With r2SCAN, we obtain for Cu2Pd3Fe in Cmmm a plasma frequency of 4.68 eV, a rms Fermi velocity of 4.88 ×10⁵ m/s, a resistivity times mean free path of 16.6 ×10⁻¹⁶ Ω m², a lowest plasma frequency of 4.43 eV, a highest plasma frequency of 4.86 eV and a resistivity times mean free path along best axis of 14.7 ×10⁻¹⁶ Ω m². With r2SCAN+rVV10, we obtain for PtSr2As2 in C2/m a plasma frequency of 2.57 eV, a rms Fermi velocity of 4.38 ×10⁵ m/s, a resistivity times mean free path of 36.5 ×10⁻¹⁶ Ω m², a lowest plasma frequency of 0.79 eV, a highest plasma frequency of 4.00 eV and a resistivity times mean free path along best axis of 17.3 ×10⁻¹⁶ Ω m². With r2SCAN, we obtain for Pt6PdFe5 in Cmmm a plasma frequency of 5.09 eV, a rms Fermi velocity of 5.19 ×10⁵ m/s, a resistivity times mean free path of 13.5 ×10⁻¹⁶ Ω m², a lowest plasma frequency of 4.84 eV, a highest plasma frequency of 5.37 eV and a resistivity times mean free path along best axis of 11.3 ×10⁻¹⁶ Ω m². Calculations on V2Se3 in P21/m with r2SCAN yield a plasma frequency of 0.25 eV, a rms Fermi velocity of 1.33 ×10⁵ m/s, a lowest plasma frequency of 0.20 eV, a highest plasma frequency of 0.29 eV, a resistivity times mean free path along best axis of 822 ×10⁻¹⁶ Ω m² and a spin polarisation of current of 17 %.